{"compound": "AgF2", "space_group": "P21/c", "method": "PBE+D3(BJ)", "energy of formation [eV per atom]": -1.09, "observed": "AgF2 (Pbca): formation enthalpy -370 kJ/mol (298 K)"}
{"compound": "ZnCdMgO3", "space_group": "P3m1", "method": "MACE-MPA-0 (machine-learned potential)", "energy of formation [eV per atom]": -1.79}
{"compound": "ordered TiSi0.5Ge0.5", "space_group": "C2/m", "method": "DFT (PBE)", "remark": "doubtful: it includes the strain energy of another functional's geometry", "energy of formation [eV per atom]": -0.49}
{"compound": "VLi6Br4Cl4", "space_group": "I4/mmm", "method": "DFT-LDA", "energy of formation [eV per atom]": -1.74}
{"compound": "TiN", "space_group": "P63/mmc", "method": "PET-OMAD-S (machine-learned potential)", "energy of formation [eV per atom]": -1.88, "observed": "TiN (B1, Fm-3m): formation enthalpy -336.2 kJ/mol (298 K)"}
{"compound": "ordered In0.25Al0.75As0.75Sb0.25", "space_group": "Cm", "method": "r2SCAN meta-GGA", "energy of formation [eV per atom]": -0.47}
{"compound": "InP3O9", "space_group": "Cc", "method": "PBE+D3", "remark": "doubtful: it includes the strain energy of another functional's geometry", "energy of formation [eV per atom]": -2.04}
{"compound": "AlInCdS4", "space_group": "R3m", "system": "isolated sheet, 1L", "method": "PET-MAD-S 1.6+D3(BJ) (machine-learned potential)", "energy of formation [eV per atom]": -0.94}
{"compound": "chalcopyrite AlCuS2", "space_group": "I-42d", "method": "PBE+D3(BJ)", "energy of formation [eV per atom]": -0.88}
{"compound": "NbGaO4", "space_group": "I-4m2", "method": "SevenNet-0 (machine-learned potential)", "energy of formation [eV per atom]": -2.20}
{"compound": "Ag2LiBr3", "space_group": "Cmmm", "method": "WC", "energy of formation [eV per atom]": -0.85}
{"compound": "Sn3CdO4", "space_group": "Amm2", "system": "isolated sheet, 1L", "method": "DFT-LDA", "energy of formation [eV per atom]": -1.12}
{"compound": "CuRuTiHf", "space_group": "P4mm", "method": "DFT (PBEsol)", "energy of formation [eV per atom]": -0.40}
{"compound": "TiTaAl4", "space_group": "Amm2", "method": "DFT (PBEsol)", "energy of formation [eV per atom]": -0.34}
{"compound": "CrTiO4", "space_group": "Cmmm", "method": "WC", "remark": "doubtful: it includes the strain energy of another functional's geometry", "energy of formation [eV per atom]": -2.57}
{"compound": "IrNiGe2", "space_group": "P21/m", "method": "PW91", "energy of formation [eV per atom]": -0.26}